Simulation summary

* β-TaNO [P21/c], (100) surface, 4.9 Å film: HSEsol ionization potential (IP) 7.4 eV
* (001)-oriented thallium chloride surface [Fm3̄m], 12.7 Å slab: DFT (LDA) ionization potential (IP) 5.8 eV
* CuC3NH4I, sheet: DFT (LDA) ionization potential (IP) 4.7 eV
* (110)-oriented ytterbium(II) bromide surface [Pbcn], 10.1 Å slab: HSE12s ionization potential (IP) 6.6 eV
* (101̄1)-oriented SrMn₂F₆ surface [P3̄1m], 10.5 Å slab: DFT-PBEsol ionization potential (IP) 4.5 eV
* YZnPS [R3̄m], 2D sheet, thickness 1 layer: HISS ionization potential (IP) 7.1 eV
* (110)-oriented Cs₂SiH₆ surface [Fm3̄m], 11.8 Å slab: HISS+SOC ionization potential (IP) 5.3 eV
* (010)-oriented ordered Mg₀.₅Zn₀.₅Te surface [Pna2₁], 17.7 Å slab: r²SCAN+D3(BJ)-ATM ionization potential (IP) 5.8 eV
* (100)-oriented BeZn₂Te₃ surface [Imm2], 10.4 Å slab: PBEsol+D3 ionization potential (IP) 5.2 eV
* (100)-oriented AuTlS₂ surface [P4/mbm], 3.7 Å slab: DFT-PBEsol ionization potential (IP) 5.0 eV
* Ga3AlN4 [R3m], (11-20) surface, 6.3 Å film: optB88-vdW ionization potential (IP) 5.9 eV
* (100)-oriented SnPtO₄ surface [Cmmm], 6.5 Å slab: rSCAN ionization potential (IP) 6.8 eV
* InGaSe2 [P3m1], sheet, 2 layers: rev-vdW-DF2 ionization potential (IP) 5.8 eV
* ordered MoS₁.₅Se₀.₅ [Pmc2₁], 2D sheet, thickness 1 layer: rVV10 (remark: doubtful) ionization potential (IP) 6.1 eV
* (010)-oriented copper(III) oxide surface [Fdd2], 11.9 Å slab: DFT-HSE06 ionization potential (IP) 7.9 eV
* La2PdNiSb2 [P-6m2], (11-20) surface, 6.7 Å film: DFT-HSE06 ionization potential (IP) 4.0 eV
* (100)-oriented niobium oxide arsenate surface [P4/n], 6.6 Å slab: DFT-PBEsol ionization potential (IP) 8.1 eV
* (110)-oriented CuBi₃O₆ surface [P2/m], 9.5 Å slab: DFT-r2SCAN ionization potential (IP) 5.4 eV
* Tl2SeI4 [I4/mmm], (101) surface, 5.9 Å film: HISS ionization potential (IP) 6.2 eV
* (010)-oriented Cu₂GeS₂Se surface [Imm2], 5.6 Å slab: DFT-HSE06 ionization potential (IP) 5.5 eV
* (112̄0)-oriented NaCd₄As₃ surface [R3̄m], 4.4 Å slab: DFT-r2SCAN ionization potential (IP) 4.6 eV
* (010)-oriented InAuAs₂ surface [C2/m], 3.7 Å slab: r²SCAN+SOC ionization potential (IP) 4.7 eV
* (100)-oriented BeZn₄S₅ surface [I4̄m2], 5.6 Å slab: sX-LDA ionization potential (IP) 6.7 eV
* (100)-oriented ordered Ga₀.₆Al₀.₄P₀.₈Sb₀.₂ surface [Imm2], 7.9 Å slab: BLYP ionization potential (IP) 4.4 eV
* PuBr3-type neodymium bromide, 2D sheet, N = 2 layers: rVV10+SOC ionization potential (IP) 6.7 eV
* LiCaSb [Pnma], (001) surface, 8.2 Å film: DFT-PBEsol ionization potential (IP) 2.9 eV
* (100)-oriented Cs₂MoOCl₅ surface [I4mm], 10.7 Å slab: DFT-PBEsol ionization potential (IP) 5.2 eV
* (112̄0)-oriented ordered Ga₀.₆Al₀.₄P₀.₄Sb₀.₆ surface [R3m], 8.3 Å slab: DFT-HSE06 ionization potential (IP) 5.3 eV
* K4InBr5 [I4/m], (001) surface, 6.5 Å film: HISS ionization potential (IP) 5.9 eV
* Ag₂TeI₆, 2D sheet: DFT-PBEsol ionization potential (IP) 5.7 eV
* (010)-oriented zinc metatitanate surface [Cmc2₁], 13.7 Å slab: DFT-HSE06 ionization potential (IP) 7.1 eV
* PtTeCl2, neutral Te vacancy in a sheet, 32-atom cell: DFT-PBEsol (remark: doubtful) ionization potential (IP) 6.7 eV